Computed values

crystal & symmetry & case & functional & V/N [Å³ per atom] \\
\hline
PbHgTe2 & Pmn2_1, No. 31 & at 1 GPa & HISS & 33.0 \\
ordered Ti0.5Zr0.5C & R-3m, No. 166 & - & PBEsol & 11.3 \\